Simulation summary

formula; symmetry; functional; remark; mixing energy relative to W2MoO9 and Te2MoO9 in the Cmmm structure [meV/atom]
orthorhombic MoO9TeW; Amm2, No. 38; PET-OMAD-S (machine-learned potential); doubtful: the cell and its end members may not have kept one structure; -7.864